DFT-HSE06 predicts that the Li$_{\mathrm{Zn}}$-Na$_{\mathrm{Zn}}$ associate in OZn (charge -1, spin 1/2, about C1 symmetry, nucleus: Zn with 4 O at 1.94 to 2.01 Å, 2.01 Å from the atom with the most spin) (remark: the isotropic part lacks core polarization) has an isotropic ⁶⁷Zn hyperfine coupling a of -17.7 MHz and an axial ⁶⁷Zn hyperfine coupling b (A∥ = a + 2b) of 1.99 MHz.